First-principles data

| formula | case | method | remark | result |
|---|---|---|---|---|
| monoclinic HfO2(010) between W(110) electrodes with 5.6 more O per nm² | O atom (bonded to 1 Al at 1.87 Å, 2 Hf at 2.06 to 2.15 Å and 1 W at 2.59 Å; bonded to the added Al; 1.7 Å into the monoclinic HfO2(010) from the electrode's outer plane) at Al on W's site (in the electrode's outer plane) in a stack | LAK ΔSCF on r²SCAN geometries | atoms' shifts narrowly missed their lab check; one small model of the interface | core-level O 1s binding-energy shift (relative to the same atom without the defect) 0.01 eV |
| SiO2-on-silicon system with (001) substrate orientation | O atom (bonded to 1 Si at 1.64 Å and 1 As at 1.80 Å with an angle of 134°; bonded to the added As; 1.9 Å into the amorphous SiO2 from the interface) at a Si dangling bond (backed by three O) with As in place of the Si (charge 0; 3.0 Å into the amorphous SiO2 from the interface) in a stack | r²SCAN ΔSCF on HSE06 geometries | atoms' shifts narrowly missed their lab check; one small model of the interface | core-level O 1s binding-energy shift (relative to the same atom without the defect) -0.49 eV |
| HfO2 on Al2O3 (both amorphous) | O atom (bonded to 1 Al at 1.70 Å and 1 Hf at 1.90 Å with an angle of 147°; 1.5 Å from the defect's centre; 0.4 Å into the amorphous Al2O3 from the interface) at an O vacancy (charge +2; 0.5 Å into the amorphous Al2O3 from the interface) in a stack | HSE06 ΔSCF | atoms' shifts narrowly missed their lab check; one small model of the interface; includes a wider rearrangement of the stack | core-level O 1s binding-energy shift (relative to the same atom without the defect) -0.11 eV |
| low-density non-crystalline InGaZnO4 (mass density 5.24 g/cm³) | O atom (of a hydroxyl; neighbours Zn at 2.01 Å (which has 4 O), In at 2.26 Å (6 O), In at 2.29 Å (3 O); H at 0.972 Å; 0.97 Å from the defect) at interstitial H (charge -1; as a hydroxyl; nearest metals Zn at 2.4 Å, Ga at 2.6 Å, In at 2.6 Å, In at 2.7 Å and Ga at 2.9 Å) | r²SCAN ΔSCF | a learned potential made the glass; metals trap two of the electrons, and in HSE06 such forms are almost never as stable as charge +1; without the cell's charged background, about 0.2 eV higher per unit of positive charge | core-level O 1s binding-energy shift (relative to its element's mean in the defect-free film) 1.49 eV |